DFT results

In2SeS (P3m1)
functional: PET-MAD-S 1.6+D3(BJ) (machine-learned potential)
mean atomic volume: 27.7 Å³ per atom

BaAu5 (P6/mmm, hexagonal)
functional: r2SCAN+D3(BJ)
D(E) averaged from about 0.4 eV below to about 0.4 eV above EF: 0.366 states/eV per atom

MgZn3O4 (P3m1), (11-20) surface, 8.1 Å film
functional: DFT-PBEsol
surface energy: 1.15 J m⁻²

Hf4CN3 (R-3m), B substituting for N (site 1 of 2), 16.7% B
functional: rSCAN
D(E) averaged from about 0.4 eV below to about 0.4 eV above EF: 0.261 states/eV per atom

TiSnSe4 (P2/m, monoclinic), 2D sheet, 1 ML
functional: DFT (LDA)
work function φ: 5.91 eV

TaMoGe2Si2, film with its surfaces parallel to the (100) planes, thickness: approx. 8 Å, indexing: ordered cell, substitution: Pd for outermost Ge
functional: DFT-PBE
work function φ: 4.46 eV

manganese chromite (MnCr2O4) (F-43m, cubic)
functional: DFT-PBEsol
largest single-site spin moment (m_max): 3.798 μ_B

Au2Pb (Fd-3m), Bi substituting for Pb, 1 in 8
functional: DFT-PBEsol
remark: doubtful
energy of substitution: -0.15 eV